First-principles data

formula  space group  system  method  result
alpha-Al2O3  R-3c  V on Al's site, neutral, 2 unpaired electrons  DFT-r2SCAN  vanadium–oxygen distance for the 3 closest oxygen neighbors 1.94 Å; stretching force constant between vanadium and each of its 3 nearest oxygen atoms 8.7 eV/Å²; interatomic distance r between V and its 4th–6th closest O atoms 2.04 Å; bond-stretching force constant k between V and its 4th through 6th closest O atoms 5.6 eV/Å²
B4 zinc oxide  -  vanadium incorporated on the Zn sublattice, q = +1, 2 unpaired spins  DFT-r2SCAN  vanadium–oxygen distance for the 3 closest oxygen neighbors 1.92 Å; stretching force constant between vanadium and each of its 3 nearest oxygen atoms 10.5 eV/Å²; separation between vanadium and its 4th closest neighboring oxygen atom 1.93 Å; V–O stretching force constant for the 4th nearest O atom 9.7 eV/Å²